According to r2SCAN, a dilute Rh dopant in θ-tantalum mononitride (remark: it replaces Ta) has an E_sol at the solubility limit of 2.85 eV, a volume change of 0.2 Å³ per solute atom and a μ_solute of 0.6 Bohr magnetons. At the r2SCAN level, a dilute Co solute in Ti6O in P-31c (remark: it replaces Ti) shows an E_sol at the solubility limit of 1.92 eV, a volume change of -3.4 Å³ per solute atom and a μ_solute of 1.5 Bohr magnetons. At the r2SCAN level, a dilute Al dopant in kagome iron monostannide in P6/mmm, #191 (remark: it replaces Sn) shows an E_sol at the solubility limit of 0.34 eV, a volume change of -8.5 Å³ per solute atom and a μ_solute of -0.1 Bohr magnetons. According to r2SCAN, a dilute Co dopant in CHf₆O in P3̄1c, #163 (remark: it replaces O) has an E_sol at the solubility limit of 2.08 eV and a volume change of 11.1 Å³ per solute atom. At the r2SCAN level, a dilute As solute in YPd2Ge2 in I4/mmm (remark: it replaces Ge) shows an E_sol at the solubility limit of 0.83 eV and a volume change of 0.4 Å³ per solute atom. According to r2SCAN+rVV10, a dilute La dopant in Cu₂GeTe₄Zn in I4̄2m, #121 (remark: it replaces Ge) has an E_sol at the solubility limit of 2.15 eV and a volume change of 13.8 Å³ per solute atom. According to r2SCAN, a dilute Ga dopant in GeSi₇Ti₄ in P1̄, #2 (remark: it replaces Ge) has an E_sol at the solubility limit of -0.33 eV and a volume change of -0.3 Å³ per solute atom. At the r2SCAN level, a dilute As dopant in Ga₂Rh₂Sr in Fddd, #70 (remark: it replaces Ga) shows an E_sol at the solubility limit of 0.49 eV and a volume change of 0.2 Å³ per solute atom.